{"formula": "Rh4Sn5", "sg": "Fmmm", "case": "neutral vacancy on the Rh sublattice (site 3 of 3), Rh-rich limit, 36-atom supercell", "xc": "MACE-MPA-0 (machine-learned potential)", "energy of formation [eV]": 0.97}
{"formula": "PdNb2S2Se4", "sg": "C2/m", "case": "neutral S antisite on the Se site (next to 2 Nb and 1 Pd), 27-atom supercell, referenced to the pure elements", "xc": "HSE06", "remark": "doubtful: it includes the strain energy of another functional's geometry", "energy of formation [eV]": -0.13}
{"formula": "Sr2Ir3AgGe4", "sg": "C222", "case": "neutral vacancy on the Ir sublattice (4-fold site), 30-atom supercell, referenced to the pure elements", "xc": "MS-B86bl", "remark": "doubtful: it includes the strain energy of another functional's geometry", "energy of formation [eV]": 0.47}
{"formula": "TaNb2MoS8", "sg": "P-6m2", "case": "neutral Nb self-interstitial, 48-atom supercell, referenced to the pure elements", "xc": "rVV10", "energy of formation [eV]": -1.99}
{"formula": "sodium hexachloropalladate", "case": "neutral vacancy on the Na sublattice in a sheet, 36-atom supercell, referenced to the pure elements", "xc": "SevenNet-0 (machine-learned potential)", "remark": "doubtful", "energy of formation [eV]": 4.12}
{"formula": "BaPd2Al", "sg": "R-3m", "case": "neutral vacancy on the Pd sublattice, 52-atom supercell, referenced to the pure elements", "xc": "r2SCAN+rVV10", "remark": "doubtful: it includes the strain energy of another functional's geometry", "energy of formation [eV]": 1.49}
{"formula": "Ti2NbSi2", "sg": "P4/mbm", "case": "neutral vacancy on the Si sublattice, 30-atom supercell, referenced to the pure elements", "xc": "HSE06", "remark": "doubtful: it includes the strain energy of another functional's geometry", "energy of formation [eV]": 3.85}
{"formula": "La2RuZn3", "sg": "R-3m", "case": "neutral La-on-Ru antisite, 24-atom cell, from the pure elements", "xc": "r2SCAN", "energy of formation [eV]": 1.00}
{"formula": "BaZrIr", "sg": "P4/nmm", "case": "neutral Ir antisite on the Zr site, 24-atom supercell, referenced to the pure elements", "xc": "HSE06", "remark": "doubtful: it includes the strain energy of another functional's geometry", "energy of formation [eV]": 1.46}
{"formula": "Sr4BiBr5", "sg": "C2/m", "case": "neutral interstitial H atom, 30-atom supercell, referenced to the pure elements", "xc": "r2SCAN", "remark": "doubtful", "energy of formation [eV]": 0.97}
{"formula": "Ti2TaNbC4", "sg": "R-3m", "case": "neutral Ti-on-Ta antisite, 32-atom cell, from the pure elements", "xc": "r2SCAN", "energy of formation [eV]": -0.67}
{"formula": "Mg2AsPO7", "sg": "Cm", "case": "neutral O vacancy (site 5 of 5), 55-atom cell, from the pure elements", "xc": "HSE06", "energy of formation [eV]": 2.39}
{"formula": "ScAgZn2", "sg": "Fm-3m", "case": "neutral Sc antisite on the Ag site, 32-atom supercell, referenced to the pure elements", "xc": "AM05", "remark": "doubtful: it includes the strain energy of another functional's geometry", "energy of formation [eV]": 0.16}
{"formula": "ordered K0.5Na0.5MgBi", "sg": "P4mm", "case": "neutral vacancy on the Mg sublattice, 24-atom supercell, referenced to the pure elements", "xc": "PET-OMat-S (machine-learned potential)", "energy of formation [eV]": 1.72}
{"formula": "GeBi2Sb2Te7", "sg": "P-3m1", "case": "neutral Te interstitial, 36-atom cell, from the pure elements", "xc": "rVV10", "remark": "doubtful", "energy of formation [eV]": 1.78}
{"formula": "TaIrRh", "sg": "P63/mmc", "case": "neutral Ir vacancy, 36-atom cell, from the pure elements", "xc": "HSE06", "remark": "doubtful: it includes the strain energy of another functional's geometry", "energy of formation [eV]": 2.69}
{"formula": "Hf3ZrRu4", "sg": "Pmmm", "case": "neutral Hf vacancy (site 1 of 2), 32-atom cell, from the pure elements", "xc": "PBEsol", "energy of formation [eV]": 4.22}
{"formula": "Sc4CN", "sg": "P2/m", "case": "neutral vacancy on the C sublattice, 24-atom supercell, referenced to the pure elements", "xc": "r2SCAN", "energy of formation [eV]": 2.44}
{"formula": "Sc4AuSe3", "sg": "P2/c", "case": "neutral H interstitial, 32-atom cell, from the pure elements", "xc": "PET-OMat-S (machine-learned potential)", "energy of formation [eV]": 0.15}
{"formula": "MnFe3Co", "sg": "I4mm", "case": "neutral vacancy on the Fe sublattice (next to 4 Co and 4 Fe), 25-atom supercell, referenced to the pure elements", "xc": "mBEEF", "remark": "doubtful: it includes the strain energy of another functional's geometry", "energy of formation [eV]": 2.20}
{"formula": "Sr3PtPd8", "sg": "C2/m", "case": "neutral vacancy on the Sr sublattice (16-fold site), 36-atom supercell, referenced to the pure elements", "xc": "PBEsol", "energy of formation [eV]": 3.24}
{"formula": "CuFe2S3", "sg": "Pnma", "case": "neutral interstitial H atom, 24-atom supercell, referenced to the pure elements", "xc": "AM05", "remark": "doubtful: it includes the strain energy of another functional's geometry", "energy of formation [eV]": 0.25}
{"formula": "TaCuAl6", "sg": "P4/mmm", "case": "neutral vacancy on the Cu sublattice, 32-atom supercell, referenced to the pure elements", "xc": "r2SCAN", "energy of formation [eV]": 1.11}
{"formula": "Sr5Ge2Sb", "sg": "Fmmm", "case": "neutral Ge antisite on the Sb site, 32-atom supercell, referenced to the pure elements", "xc": "PBEsol", "energy of formation [eV]": 1.26}